Mn2Au6Ga (P42/mnm); r²SCAN; DOS(E_F) (with SOC): 0.31 per eV per atom
InPt4Ba2Ge3 (P-4m2, No. 115); r²SCAN; DOS(E_F) (with SOC): 0.60 per eV per atom
Ba2Pt5Au12 (R-3m); r²SCAN; DOS(E_F) (with SOC): 0.43 per eV per atom
Sn3GaIr2Sr2 (Cm, No. 8); r²SCAN; DOS(E_F) (with SOC): 0.47 per eV per atom
InAu6Pd (Amm2, No. 38); r²SCAN; DOS(E_F) (with SOC): 0.34 per eV per atom
AlAu6Y2 (P-3m1, No. 164); r²SCAN; DOS(E_F) (with SOC): 0.40 per eV per atom
Ba2MgZn3Sn4 (P-4m2); r²SCAN; DOS(E_F) (with SOC): 0.23 per eV per atom
PtFe2W (I-4m2, No. 119); r²SCAN; DOS(E_F) (with SOC): 0.57 per eV per atom; cohesive energy with SOC: 5.51 eV per atom
YbNiB4 (Pbam); r²SCAN; DOS(E_F) (with SOC): 0.54 per eV per atom
Pt6PdNi5 (Immm, No. 71); r²SCAN; DOS(E_F) (with SOC): 0.99 per eV per atom
La2Sc2Sb2P (I4/mmm); r²SCAN+rVV10; DOS(E_F) (with SOC): 0.80 per eV per atom
IrRuMn2Ti2Si2 (P-4m2, No. 115); r²SCAN; DOS(E_F) (with SOC): 0.43 per eV per atom; cohesive energy with SOC: 5.37 eV per atom